Simulation summary

compound & symmetry & system & functional & result \\
\hline
ordered GaAsSe$_{1.5}$Te$_{1.5}$ & P2/m, No. 10 & under uniaxial strain of +1% in the [010] direction, other dimensions fixed & hybrid DFT (HSE06) & density of states N(E) averaged over approximately E$_{F}$ ± 0.2 eV 0.222 states/eV per atom \\
ordered HfS$_{1.5}$Te$_{0.5}$ & P3m1, No. 156 & - & r²SCAN+D3(BJ) & density of states N(E) averaged over approximately E$_{F}$ ± 0.2 eV 0.199 states/eV per atom; shear modulus (VRH average) 23.04 GPa; Young's modulus E in the Hill approximation 56.24 GPa; C$_{11}$ 120.8 GPa; C$_{12}$ 21.76 GPa; C$_{13}$ 8.81 GPa \\
A15 V$_{3}$Pd & - & +2.4% shear deformation between [110] and [001] & vdW-DF2 & density of states N(E) averaged over approximately E$_{F}$ ± 0.2 eV 1.637 states/eV per atom \\
Sr4Ag3Sn & Pmm2 & +1% biaxial strain in the (001) plane & DFT-PBEsol & density of states N(E) averaged over approximately E$_{F}$ ± 0.2 eV 0.692 states/eV per atom; average in-plane stress (tensile positive) 0.507 GPa \\
Y3PdIn5 & P-62m & +0.75% uniaxial strain along [1-100] & optPBE-vdW & density of states N(E) averaged over approximately E$_{F}$ ± 0.2 eV 0.337 states/eV per atom \\
Sr$_{4}$AgCu$_{3}$ & Pmm2, No. 25 & - & BEEF-vdW & density of states N(E) averaged over approximately E$_{F}$ ± 0.2 eV 0.599 states/eV per atom \\
TiNi$_{6}$Ga & P4/mmm, No. 123 & +3.6% shear deformation between [100] and [001] & r²SCAN+SOC & density of states N(E) averaged over approximately E$_{F}$ ± 0.2 eV 0.760 states/eV per atom \\
Co$_{2}$LiSi & Fm$\bar{3}$m, No. 225 & - & BEEF-vdW & density of states N(E) averaged over approximately E$_{F}$ ± 0.2 eV 0.525 states/eV per atom; average Fermi velocity 4.139 10⁵ m/s; shear modulus (VRH average) 117.2 GPa; Young's modulus E in the Hill approximation 286.9 GPa; C$_{11}$ 309.7 GPa; C$_{12}$ 104.6 GPa \\
Co$_{2}$CuAl$_{4}$ & R$\bar{3}$m, No. 166 & - & DFT (r2SCAN) & density of states N(E) averaged over approximately E$_{F}$ ± 0.2 eV 0.302 states/eV per atom; shear modulus (VRH average) 92.63 GPa; Young's modulus E in the Hill approximation 230.4 GPa; C$_{11}$ 293.9 GPa; C$_{12}$ 102.3 GPa; C$_{13}$ 72.11 GPa \\
Zr3Co2Ga3 & P-62m & +6.75% shear strain between [1-100] and [0001] & hybrid DFT (HSE06) & density of states N(E) averaged over approximately E$_{F}$ ± 0.2 eV 0.269 states/eV per atom \\
CaFe$_{2}$B$_{2}$ & I4/mmm, No. 139 & external pressure of 2 GPa & DFT-PBEsol & density of states N(E) averaged over approximately E$_{F}$ ± 0.2 eV 0.639 states/eV per atom; spin polarization near the Fermi level -40.97 %; maximum local spin moment 0.866 μ_B \\
Ir$_{3}$Fe$_{3}$Cu$_{2}$ & Cmmm, No. 65 & (001) plane strained biaxially by -1.2% & hybrid DFT (HSE06) & density of states N(E) averaged over approximately E$_{F}$ ± 0.2 eV 0.360 states/eV per atom; spin polarization near the Fermi level -25.13 %; maximum local spin moment 3.548 μ_B \\